Calculated properties

ωB97X-D3(BJ) run on gas-phase silylation TS for HfI4 + Si2Cl6 → Hf(SiCl3)I3 + SiCl3I, singlet path finished: forming Si–I bond length = 2.48 Å, Mayer bond order of the developing silicon–iodine bond = 0.97